DFT results

crystal; symmetry; case; method; remark; computed gap between filled and empty levels [eV]; net spin moment of the cell [μB]; largest spin moment on one atom [μB]
2H-molybdenum disulphide; P63/mmc; neutral point defect Vac_Mo, 24-atom cell; HSE06; doubtful: the moment doesn't fit the electron count, so bands are partly filled on this k-mesh; 0.000; 1.5; 0.182